Computed values

We ran r2SCAN on VGa₁₂Al₆ in R3̄ and found that its field gradient Vzz (V) is 2.54 ×10²¹ V/m², its field gradient's asymmetry (V) is 0.00, its quadrupole coupling size (V) is 3.19 MHz, its highest NQR line (V) is 0.684 MHz, its field gradient Vzz (Al) is -1.77 ×10²¹ V/m² and its field gradient's asymmetry (Al) is 0.08.

We ran r2SCAN on Co₂ZrSn in P6₃/mmc and found that its field gradient Vzz (Co) is -1.19 ×10²¹ V/m², its field gradient's asymmetry (Co) is 0.27, its quadrupole coupling size (Co) is 12.1 MHz, its highest NQR line (Co) is 2.57 MHz, its field gradient Vzz (Zr) is -1.98 ×10²¹ V/m² and its field gradient's asymmetry (Zr) is 0.25.

We ran r²SCAN+rVV10 on RbPbBeBr₅ in C2/c and found that its field gradient Vzz (Be) is -0.036 ×10²¹ V/m², its field gradient's asymmetry (Be) is 0.25, its quadrupole coupling size (Be) is 0.045 MHz and its highest NQR line (Be) is 0.023 MHz.

We ran r2SCAN on Cd2P3I in C2/c and found that its field gradient Vzz (Cd) is -13.1 ×10²¹ V/m², its field gradient's asymmetry (Cd) is 0.97, its field gradient Vzz (I) is -21.3 ×10²¹ V/m², its field gradient's asymmetry (I) is 0.15, its quadrupole coupling size (I) is 355 MHz and its highest NQR line (I) is 106 MHz.

We ran r²SCAN+U on AcNiF₆ in C2/m and found that its field gradient Vzz (Ni) is 14.4 ×10²¹ V/m², its field gradient's asymmetry (Ni) is 0.21, its quadrupole coupling size (Ni) is 56.2 MHz, its highest NQR line (Ni) is 28.3 MHz, its field gradient Vzz (Ac) is -19.5 ×10²¹ V/m² and its field gradient's asymmetry (Ac) is 0.77.

When KNaCa2Bi2 in P4mm is calculated with r²SCAN+rVV10, the field gradient Vzz (K) is -0.12 ×10²¹ V/m², the field gradient's asymmetry (K) is 0.00, the quadrupole coupling size (K) is 0.175 MHz, the highest NQR line (K) is 0.087 MHz, the field gradient Vzz (Na) is -0.47 ×10²¹ V/m² and the field gradient's asymmetry (Na) is 0.00.

When K₂LaReO₆ in Fm3̄m is calculated with r2SCAN, the field gradient Vzz (K) is 0.00 ×10²¹ V/m², the field gradient Vzz (La) is 0.00 ×10²¹ V/m², the field gradient Vzz (Re) is 0.00 ×10²¹ V/m², the field gradient Vzz (O) is 1.24 ×10²¹ V/m², the field gradient's asymmetry (O) is 0.00 and the quadrupole coupling size (O) is 0.768 MHz.

We ran r2SCAN on Er2Ni2In in Cmmm and found that its field gradient Vzz (Ni) is 5.62 ×10²¹ V/m², its field gradient's asymmetry (Ni) is 0.58, its quadrupole coupling size (Ni) is 22.0 MHz, its highest NQR line (Ni) is 11.6 MHz, its field gradient Vzz (In) is -13.4 ×10²¹ V/m² and its field gradient's asymmetry (In) is 0.23.

When Rb2TcBr6 in Fm-3m is calculated with r²SCAN+rVV10, the field gradient Vzz (Rb) is 0.012 ×10²¹ V/m², the field gradient's asymmetry (Rb) is 0.00, the quadrupole coupling size (Rb) is 0.039 MHz, the highest NQR line (Rb) is 0.020 MHz, the field gradient Vzz (Tc) is -0.022 ×10²¹ V/m² and the field gradient's asymmetry (Tc) is 0.00.

We ran r²SCAN+rVV10 on Cs₂KBi₂Cl₉ in P321 and found that its field gradient Vzz (Cs) is 2.33 ×10²¹ V/m², its field gradient's asymmetry (Cs) is 0.00, its quadrupole coupling size (Cs) is 0.193 MHz, its highest NQR line (Cs) is 0.041 MHz, its field gradient Vzz (K) is 0.86 ×10²¹ V/m² and its field gradient's asymmetry (K) is 0.00.

We ran r²SCAN+rVV10 on NaLiB₂N₂H₁₀ in P1̄ and found that its field gradient Vzz (Na) is 0.63 ×10²¹ V/m², its field gradient's asymmetry (Na) is 0.78, its quadrupole coupling size (Na) is 1.58 MHz, its highest NQR line (Na) is 0.865 MHz, its field gradient Vzz (Li) is -0.21 ×10²¹ V/m² and its field gradient's asymmetry (Li) is 0.41.

We ran r²SCAN+U on CrRhTiO₆ in P4₂nm and found that its field gradient Vzz (Cr) is -4.68 ×10²¹ V/m², its field gradient's asymmetry (Cr) is 0.32, its quadrupole coupling size (Cr) is 17.0 MHz, its highest NQR line (Cr) is 8.62 MHz, its field gradient Vzz (Rh) is 9.01 ×10²¹ V/m² and its field gradient's asymmetry (Rh) is 0.57.

When TaRhIr in P6₃/mmc is calculated with r2SCAN, the field gradient Vzz (Ta) is 19.2 ×10²¹ V/m², the field gradient's asymmetry (Ta) is 0.00, the quadrupole coupling size (Ta) is 1474 MHz, the highest NQR line (Ta) is 316 MHz, the field gradient Vzz (Rh) is 8.17 ×10²¹ V/m² and the field gradient's asymmetry (Rh) is 0.00.

We ran r2SCAN on Ca₂RhCu₃Ga₄ in P4̄m2 and found that its field gradient Vzz (Ca) is 0.51 ×10²¹ V/m², its field gradient's asymmetry (Ca) is 0.26, its quadrupole coupling size (Ca) is 0.499 MHz, its highest NQR line (Ca) is 0.106 MHz, its field gradient Vzz (Rh) is -2.44 ×10²¹ V/m² and its field gradient's asymmetry (Rh) is 0.00.

We ran r2SCAN on ZnPd₂AuO₆ in Cmmm and found that its field gradient Vzz (Zn) is 5.72 ×10²¹ V/m², its field gradient's asymmetry (Zn) is 0.32, its quadrupole coupling size (Zn) is 16.9 MHz and its highest NQR line (Zn) is 4.96 MHz.

When La(SeO₃)F in P2₁/c is calculated with r2SCAN, the field gradient Vzz (La) is -7.29 ×10²¹ V/m², the field gradient's asymmetry (La) is 0.70, the quadrupole coupling size (La) is 36.3 MHz, the highest NQR line (La) is 7.38 MHz, the field gradient Vzz (Se) is -36.1 ×10²¹ V/m² and the field gradient's asymmetry (Se) is 0.17.